[DFT (PBE)] monoclinic Hg4GeS6 (Cc), biaxially strained by -1.5% in the (001) plane: d_max from Ge to its first coordination shell = 2.246 Å, out-of-plane strain normal to (001) = 1.166 %
[r2SCAN meta-GGA] Hf2Zr3VN6 (C2), +1.5% uniaxial strain along [010]: unit-cell edge length a = 5.498 Å, b lattice parameter = 9.738 Å, c-axis length = 5.471 Å, volumetric mass density = 9.204 g cm⁻³, average nearest-neighbor distance ⟨d_NN⟩ = 2.228 Å, shortest Hf–X distance (X in the first shell) = 2.205 Å
[DFT (PBE)] hexagonal VHfN2 (P-6m2), biaxially strained by +2.4% in the (0001) plane: cell volume per atom = 10.5 Å³ per atom
[HSE06@PBE] rhombohedral Al2PAs (R3m), biaxially strained by +1% in the (0001) plane: computed band gap = 2.12 eV
[DFT (PBE)] trigonal LuScO3 (P3m1), biaxially strained by +2.4% in the (0001) plane (remark: doubtful): E(ε) − E(0) = 11.77 meV per atom
[DFT (PBE)] Pt: bulk modulus B_0 = 253 GPa [measured: bulk modulus 277 GPa (fcc)]
[MS2] zinc blende SiSn: E − E(P-3m1) = -75.30 meV per atom
[DFT (PBEsol)] bct Sn (I4/mmm), starting from the Immm structure: longitudinal wave velocity of the polycrystalline aggregate = 3.129 km s⁻¹, aggregate shear-wave velocity V_S = 1.361 km s⁻¹, Debye temperature (elastic) = 153.9 K [measured: Sn (I41/amd): longitudinal speed of sound 3380 m/s (293 K), transverse speed of sound 1.67 km/s (298 K); Sn (phase not stated): Debye temperature 200 K (low-temperature limit)]